First-principles data

r2SCAN+rVV10 predicts that an N atom (bonded to 3 F, and to Al of the surface) of intact adsorbed NF3 on bare AlN(10-10) (coverage 1.08 per nm²) (remark: at best metastable, as a reacted form is lower) has a N–F bond length of 1.36 Å, a N(adsorbate)-Al(surface) bond distance of 2.27 Å and a height h above the top non-H atom of the adsorbate-free slab of 2.0 Å.